First-principles data

## VSi2 in No. 180, P bound to the V vacancy, P surrounded by 8 Si and 4 V, one Si atom transferred from the Si to the V sublattice
r²SCAN results
shortest P-Si interatomic distance: 2.36 Å
shortest P-V interatomic distance: 2.47 Å
d(P–V_Si) with the vacancy at the nearest ideal Si site: 0.26 Å